| crystal | space group | theory | remark | result | experimental value |
|---|---|---|---|---|---|
| V$_{6}$Mo$_{3}$Mn$_{2}$Cr | Cmmm, orthorhombic | PBEsol | - | volumetric mass density 8.132 g cm⁻³; mean distance to the closest neighbouring atom 2.531 angstrom; cell length a 4.175 angstrom; cell parameter along the b axis 12.51 angstrom; c-axis lattice parameter 5.907 angstrom; average nearest-neighbor distance around Cr (CN = 8) 2.520 angstrom | - |
| magnesium orthotitanate | Imma, orthorhombic | HSE06 | - | volumetric mass density 3.566 g cm⁻³; mean distance to the closest neighbouring atom 1.896 angstrom; cell length a 5.874 angstrom; cell parameter along the b axis 12.04 angstrom; c-axis lattice parameter 8.453 angstrom; ⟨d$_{NN}$⟩ (Ti site, 4-fold coordination) 1.822 angstrom | Mg2TiO4 (cubic, Fd-3m): density = 3520 kg/m³ |
| KBaBiWO$_{6}$ | F-43m, cubic | r2SCAN | - | volumetric mass density 7.185 g cm⁻³; mean distance to the closest neighbouring atom 2.184 angstrom; cell length a 8.504 angstrom; ⟨d$_{NN}$⟩ (Bi site, 6-fold coordination) 2.324 angstrom | - |
| Ta$_{2}$Re$_{2}$S$_{7}$Se | P3m1, trigonal | r2SCAN+D3(BJ) | - | volumetric mass density 7.561 g cm⁻³; mean distance to the closest neighbouring atom 2.435 angstrom; cell length a 3.297 angstrom; c-axis lattice parameter 24.21 angstrom; ⟨d$_{NN}$⟩ (Re site, 6-fold coordination) 2.422 angstrom | - |
| CoNiZn$_{2}$ | P4/mmm, tetragonal | r2SCAN | - | volumetric mass density 9.018 g cm⁻³; mean distance to the closest neighbouring atom 2.459 angstrom; cell length a 3.977 angstrom; c-axis lattice parameter 2.891 angstrom; ⟨d$_{NN}$⟩ (Co site, 8-fold coordination) 2.459 angstrom | - |
| copper(I) telluride | P6$_{3}$/mmc, hexagonal | r2SCAN | - | volumetric mass density 7.280 g cm⁻³; mean distance to the closest neighbouring atom 2.474 angstrom; cell length a 4.215 angstrom; c-axis lattice parameter 7.549 angstrom; ⟨d$_{NN}$⟩ (Cu site, 8-fold coordination) 2.686 angstrom | Cu2Te (hexagonal, P6/mmm): density = 7.27 g/cm³ |
| Mg2Zn3Se2Te3 | R3m | r2SCAN | - | volumetric mass density 4.669 g cm⁻³; mean distance to the closest neighbouring atom 2.570 angstrom; cell length a 4.283 angstrom; ⟨d$_{NN}$⟩ (Mg site, 4-fold coordination) 2.692 angstrom | - |
| PbH2CdO2Cl2 | P3m1 | HSE06 | - | volumetric mass density 5.173 g cm⁻³; mean distance to the closest neighbouring atom 1.769 angstrom; cell length a 3.901 angstrom; c-axis lattice parameter 10.34 angstrom; ⟨d$_{NN}$⟩ (Pb site, 3-fold coordination) 2.440 angstrom | - |
| HfTa$_{2}$V$_{3}$N$_{6}$ | P-6m2, hexagonal | r2SCAN | doubtful: two programs disagree under PBEsol | volumetric mass density 11.02 g cm⁻³ | - |
| CdPd2Cu | Fm-3m | r2SCAN | - | volumetric mass density 10.69 g cm⁻³; mean distance to the closest neighbouring atom 2.697 angstrom; cell length a 6.229 angstrom; ⟨d$_{NN}$⟩ (Cd site, 8-fold coordination) 2.697 angstrom | - |
| TiRhSi | Pnma, orthorhombic | r2SCAN | - | volumetric mass density 6.899 g cm⁻³; mean distance to the closest neighbouring atom 2.479 angstrom; cell length a 6.260 angstrom; cell parameter along the b axis 3.807 angstrom; c-axis lattice parameter 7.226 angstrom; ⟨d$_{NN}$⟩ (Rh site, 12-fold coordination) 2.718 angstrom | - |
| Ta$_{2}$MoW$_{3}$ | Cmmm, orthorhombic | r2SCAN | - | volumetric mass density 17.00 g cm⁻³; mean distance to the closest neighbouring atom 2.747 angstrom; cell length a 3.191 angstrom; cell parameter along the b axis 4.561 angstrom; c-axis lattice parameter 13.55 angstrom; ⟨d$_{NN}$⟩ (Mo site, 8-fold coordination) 2.747 angstrom | - |